- NiSbF in Pmn2₁, No. 31: r²SCAN Ni 3d orbital occupancy per atom 8.6, Ni 3d-band center vs. E_F (occupied states) -2.30 eV, Sb 5s orbital occupancy per atom 1.8, Sb 5s-band center vs. E_F (occupied states) -9.51 eV, Sb 5p orbital occupancy per atom 3.3, Sb 5p-band center vs. E_F (occupied states) -3.41 eV
- Ca₂PtCu₃Ge₄ in P4̄m2, No. 115: r²SCAN Ge 4p orbital occupancy per atom 3.3, Ge 4p-band center vs. E_F (occupied states) -3.31 eV
- Mg₃Pd₅ in Pbam, No. 55: r²SCAN Pd 4d orbital occupancy per atom 9.6, Pd 4d-band center vs. E_F (occupied states) -2.68 eV
- V₄GaSiN₂ in P6̄m2, No. 187: r²SCAN V 3d orbital occupancy per atom 3.8, V 3d-band center vs. E_F (occupied states) -2.68 eV, Ga 4s orbital occupancy per atom 1.1, Ga 4s-band center vs. E_F (occupied states) -6.82 eV, Ga 4p orbital occupancy per atom 2.3, Ga 4p-band center vs. E_F (occupied states) -3.75 eV
- PuOs2 in Fd-3m: r²SCAN Pu 6d orbital occupancy per atom 2.6, Pu 6d-band center vs. E_F (occupied states) -3.21 eV, Pu 5f orbital occupancy per atom 5.3, Pu 5f-band center vs. E_F (occupied states) -1.27 eV, Os 5d orbital occupancy per atom 6.8, Os 5d-band center vs. E_F (occupied states) -3.08 eV
- Sc₂Ga₂Sn in P4/mbm, No. 127: r²SCAN Sc 3d orbital occupancy per atom 1.9, Sc 3d-band center vs. E_F (occupied states) -1.83 eV, Ga 4s orbital occupancy per atom 1.1, Ga 4s-band center vs. E_F (occupied states) -7.06 eV, Ga 4p orbital occupancy per atom 2.5, Ga 4p-band center vs. E_F (occupied states) -3.19 eV
- Fr₄CmO₄ in C2/m, No. 12: r²SCAN+rVV10 Cm 6d PDOS per atom integrated over occupied states 1.4, center of gravity of occupied Cm 6d states relative to the valence band edge E_v -2.45 eV, Cm 5f PDOS per atom integrated over occupied states 6.9, center of gravity of occupied Cm 5f states relative to the valence band edge E_v -1.77 eV, O 2p orbital occupancy per atom 5.0, oxygen 2p band centre (filled states only, valence band top at zero) -1.88 eV
- V₁₀Ga₆C in P3̄1m, No. 162: r²SCAN V 3d orbital occupancy per atom 3.9, V 3d-band center vs. E_F (occupied states) -1.60 eV, Ga 4s orbital occupancy per atom 1.1, Ga 4s-band center vs. E_F (occupied states) -6.90 eV, Ga 4p orbital occupancy per atom 2.5, Ga 4p-band center vs. E_F (occupied states) -2.82 eV
- Ba₂Au₄InGe₃ in P4̄m2, No. 115: r²SCAN In 5p orbital occupancy per atom 2.3, In 5p-band center vs. E_F (occupied states) -3.16 eV, Ge 4s orbital occupancy per atom 1.7, Ge 4s-band center vs. E_F (occupied states) -8.31 eV, Ge 4p orbital occupancy per atom 3.2, Ge 4p-band center vs. E_F (occupied states) -2.91 eV
- Zr₆PdBi₂ in P6̄2m, No. 189: r²SCAN Bi 6p orbital occupancy per atom 3.6, Bi 6p-band center vs. E_F (occupied states) -3.56 eV
- C₄H₁₂I₃O₂S₂Tl in C2/c, No. 15: r²SCAN+rVV10 C 2p orbital occupancy per atom 3.4, carbon 2p band centre (filled states only, valence band top at zero) -5.01 eV, O 2p orbital occupancy per atom 4.8, oxygen 2p band centre (filled states only, valence band top at zero) -3.01 eV, S 3p orbital occupancy per atom 2.7, sulfur 3p band centre (filled states only, valence band top at zero) -4.38 eV
- Eu3TaAs3O in Pnma: r²SCAN+rVV10 Eu 5d orbital occupancy per atom 1.4, Eu 5d-band center vs. E_F (occupied states) -3.94 eV, Eu 4f orbital occupancy per atom 6.8, Eu 4f-band center vs. E_F (occupied states) -0.33 eV, Ta 5d orbital occupancy per atom 3.5, Ta 5d-band center vs. E_F (occupied states) -3.83 eV
- GaTa₂V₂Se₈ in Imm2, No. 44: r²SCAN Se 4p orbital occupancy per atom 4.5, selenium 4p band centre (filled states only, valence band top at zero) -3.34 eV
- Tl₆Br₃ClF₂ in C2/m, No. 12: r²SCAN+rVV10 Cl 3p orbital occupancy per atom 5.4, chlorine 3p band centre (filled states only, valence band top at zero) -2.68 eV, F 2p orbital occupancy per atom 5.6, fluorine 2p band centre (filled states only, valence band top at zero) -3.27 eV
- C₁₇H₁₃F₄NO in P1̄, No. 2: r²SCAN+rVV10 N 2p orbital occupancy per atom 3.6, nitrogen 2p band centre (filled states only, valence band top at zero) -3.61 eV, F 2p orbital occupancy per atom 5.1, fluorine 2p band centre (filled states only, valence band top at zero) -6.53 eV
- LaAg₅Al₇ in Imm2, No. 44: r²SCAN La 5d orbital occupancy per atom 2.6, La 5d-band center vs. E_F (occupied states) -2.34 eV, La 4f orbital occupancy per atom 0.1, La 4f-band center vs. E_F (occupied states) -1.92 eV, Ag 4d orbital occupancy per atom 9.7, Ag 4d-band center vs. E_F (occupied states) -5.94 eV
- Cs₂PaI₅Cl in I4mm, No. 107: r²SCAN+rVV10 Cs 5p orbital occupancy per atom 6.0, cesium 5p band centre (filled states only, valence band top at zero) -8.97 eV, Pa 6d orbital occupancy per atom 2.4, Pa 5f orbital occupancy per atom 1.9, protactinium 5f band centre (filled states only, valence band top at zero) -1.04 eV, I 5p orbital occupancy per atom 5.3
- K₂NaTlAs₂ in Ibam, No. 72: r²SCAN+rVV10 K 3p orbital occupancy per atom 6.0, potassium 3p band centre (filled states only, valence band top at zero) -14.63 eV, Tl 6s orbital occupancy per atom 1.3, thallium 6s band centre (filled states only, valence band top at zero) -6.29 eV, Tl 6p orbital occupancy per atom 1.8, As 4s orbital occupancy per atom 1.7
- La₃Mg₃Pd₂In in P6̄2m, No. 189: r²SCAN La 5d orbital occupancy per atom 2.3, La 5d-band center vs. E_F (occupied states) -1.85 eV, La 4f orbital occupancy per atom 0.2, La 4f-band center vs. E_F (occupied states) -1.52 eV, Pd 4d orbital occupancy per atom 9.3, Pd 4d-band center vs. E_F (occupied states) -3.23 eV
- Rb3La2SmS6 in C2/m: r²SCAN+rVV10 S 3p orbital occupancy per atom 4.9, sulfur 3p band centre (filled states only, valence band top at zero) -1.03 eV
- HfZrFeIr in F4̄3m, No. 216: r²SCAN Ir 5d orbital occupancy per atom 7.9, Ir 5d-band center vs. E_F (occupied states) -3.67 eV
- Sr₂RuIrIn₄ in Amm2, No. 38: r²SCAN Ru 4d orbital occupancy per atom 7.7, Ru 4d-band center vs. E_F (occupied states) -1.42 eV, Ir 5d orbital occupancy per atom 8.4, Ir 5d-band center vs. E_F (occupied states) -2.09 eV, In 5s orbital occupancy per atom 1.2, In 5s-band center vs. E_F (occupied states) -5.61 eV
- CoNi₃ in I4/mmm, No. 139: r²SCAN Co 3d orbital occupancy per atom 7.7, Co 3d-band center vs. E_F (occupied states) -2.91 eV, Ni 3d orbital occupancy per atom 8.8, Ni 3d-band center vs. E_F (occupied states) -2.50 eV
- HfZrSbAs in P6₃mc, No. 186: r²SCAN Hf 5d orbital occupancy per atom 3.1, Hf 5d-band center vs. E_F (occupied states) -3.05 eV, Zr 4d orbital occupancy per atom 3.2, Zr 4d-band center vs. E_F (occupied states) -2.75 eV, Sb 5s orbital occupancy per atom 1.5, Sb 5s-band center vs. E_F (occupied states) -9.97 eV